Computed values

Crystal; Case; Method; Remark; Result
non-crystalline SiCN hydrogenated to 39 at.% H (cell formula Si36N22C28H54); reaction Si-C + HF → Si-F + H-C of one molecule with one Si-C bond, at one 1.87 Å bond picked for a low transition state, with the attacked Si bonded to 4 C, and the leaving C to 1 H and 3 Si at angles of 85°, 104° and 123° to the bond, with the molecule beside it, before it reacts; r2SCAN+rVV10; the glass is a bond-switching model; "net Bader charge of the silicon atom under attack 2.68 e; Bader charge of the leaving carbon -2.08 e; atoms-in-molecules (AIM) net charge of the molecule's fluorine -0.81 e; Bader charge q(H) of the transferred atom 0.71 e"
amorphous Si40O40N18C10H14 cell representing SiOCN with 11 at.% H; reaction Si-N + NH3 → Si-NH2 + H-N of one molecule with one Si-N bond, at one 1.8 Å bond picked for a low transition state, with the attacked Si bonded to 1 O, 2 N and 1 C, and the leaving N to 3 Si at angles of 111° and 131° to the bond, in the product; r2SCAN+rVV10; the glass is a bond-switching model; "net Bader charge of the silicon atom under attack 3.07 e; Bader charge of the leaving nitrogen -1.99 e; atoms-in-molecules (AIM) net charge of the molecule's nitrogen -1.63 e; Bader charge q(H) of the transferred atom 0.45 e"